Q: What does transition-state theory on r2SCAN+rVV10 give for the reaction O-Hf(C5H5)2Me* + H2O → O-Hf(C5H5)2(OH)* + CH4 (co-reactant's ligand exchange; following O-H* + HfCp2Me2 → O-Hf(C5H5)2Me* + CH4; the grafted Hf is bonded to one O of the surface) on OH-terminated α-cristobalite SiO$_{2}$(101), 4.9 single SiOH/nm² (cell cross-section 1.63 nm² parallel to the surface) (remark: this method missed its lab check on barriers; the saddle may be that of another motion)?
A: The log10 of the rate of crossing the barrier in s⁻¹ (from the gas at 1 Torr, per free site, 100 °C) is -3.2, the log10 of the rate of crossing the barrier in s⁻¹ (from the gas at 1 Torr, per free site, 200 °C) is -2.1, the log10 of the rate of crossing the barrier in s⁻¹ (from the gas at 1 Torr, per free site, 300 °C) is -1.4, the log10 of the rate of crossing the barrier in s⁻¹ (from the gas at 1 Torr, per free site, 400 °C) is -0.9, the log10 of the rate constant of crossing the barrier in s⁻¹ (from the adsorbed state, 100 °C) is -0.4 and the log10 of the rate constant of crossing the barrier in s⁻¹ (from the adsorbed state, 200 °C) is 2.4.

Q: What does transition-state theory on r2SCAN+rVV10 give for the reaction Ge-H* + SiCl4 → Ge-Cl* + SiHCl3 (ligand's swap with surface hydrogen) on 2×1-reconstructed Ge(100) with each dimer atom terminated by one H (cell cross-section 1.28 nm² parallel to the surface) (remark: not checked against measurements)?
A: The log10 of the rate of crossing the barrier in s⁻¹ (from the gas at 1 Torr, per free site, 100 °C) is -15.2, the log10 of the rate of crossing the barrier in s⁻¹ (from the gas at 1 Torr, per free site, 200 °C) is -11.6, the log10 of the rate of crossing the barrier in s⁻¹ (from the gas at 1 Torr, per free site, 300 °C) is -9.3, the log10 of the rate of crossing the barrier in s⁻¹ (from the gas at 1 Torr, per free site, 400 °C) is -7.7, the log10 of the rate constant of crossing the barrier in s⁻¹ (from the adsorbed state, 100 °C) is -8.0 and the log10 of the rate constant of crossing the barrier in s⁻¹ (from the adsorbed state, 200 °C) is -3.7.